compound, symmetry, theory, result
Nb4W4Mo3, "C2/m, #12", r2SCAN, elastic modulus c46 -26.2 GPa
CaLa3Ni8, "R3m, #160", r2SCAN, average interband ε₂ between 800 and 2500 nm 49
La3GaSn6, Cmmm, r2SCAN, electronic density of states at the Fermi level N(EF) 0.59 per eV per atom
ZnTaNbO6, "P21212, #18", r2SCAN, effective mass of electrons 10.00 mₑ